Computed values

rutile O2Os
functional: r²SCAN
G: 109 GPa
Young's modulus: 293 GPa

orthorhombic C2Ti3V (Imma)
functional: r²SCAN
formation enthalpy: -0.69 eV per atom

Ba2AuInO4 (P4/mmm)
functional: G0W0@r2SCAN
quasi-particle gap from single-shot GW: 3.23 eV

orthorhombic NTi2Zn (Cmcm)
functional: r2SCAN+rVV10
calculated E_gap: 0.00 eV